Calculated properties

thortveitite-type Sc2Ge2O7; DFT-LDA; theoretical band gap E_g 4.4 eV
ZrGeSb (P4/nmm), [001] axis strained by +2%, remaining dimensions unchanged; HISS (remark: without LO-TO splitting); maximum zone-center phonon frequency (no LO-TO splitting) 211 cm-1
CoPd2In2 (P3m1); r²SCAN; net magnetization 0.4 μB/atom
MgCdZn2Te4 (P-42m); r²SCAN; mean atomic volume 31 Å^3/atom
Zn2SiS4 (Fd-3m); GGA-PBEsol (remark: doubtful); average ε_∞ 8.620; directionally averaged long-wavelength refractive index 2.936
Ca2Pt2Ga (C2/m); BEEF-vdW; DOS near E_F (about ±0.4 eV) 0.445 states/eV per atom
MgZn2Te3 (Cmc21); r2SCAN+D3(BJ) (remark: doubtful: it includes the strain energy of another functional's geometry); formation energy from the elements -0.7 eV/atom
CdO (R3m); r²SCAN (remark: doubtful: the gap is so narrow that the bands may be crossed or inverted); theoretical smallest valence-to-conduction band gap at the same k-point 0.141 eV [experiment: CdO (phase not stated): smallest direct gap 2.28 eV (100 K, thermoreflectance)]
Hf3TaCN3 (P4/mmm); HSE; mean atomic volume 11 Å^3/atom
Mn2RhB2 (Cmmm), +4.5% shear, axes [010] and [001]; HSE12s; net magnetization 1.7 μB/atom
MgRuO4 (Pnc2), +0.8% biaxial strain in the (001) plane; PBEsol+DMFT; maximum long-time d-shell magnetic moment in the paramagnetic phase 0.585 μ_B; highest instantaneous on-site magnetic moment of the d electrons 1.785 μ_B; mass enhancement m*/m 1.445
CsRbHOBr (Cm); GGA-PBEsol; electron band mass 0.38 m₀
Cd6Te5Se (Cm), (010) plane strained biaxially by +2.25%; HSE; mean atomic volume 35 Å^3/atom
Na2Be2PAs (P-6m2); N12; mean atomic volume 17 Å^3/atom
Al2Ga3N4P (Imm2); r²SCAN (remark: doubtful); reciprocal of the direction-averaged inverse hole effective mass 0.378 m₀
TeSeO4 (Ima2); MACE-MPA-0 (machine-learned potential); highest zone-center phonon frequency of the computed cell 767.2 cm-1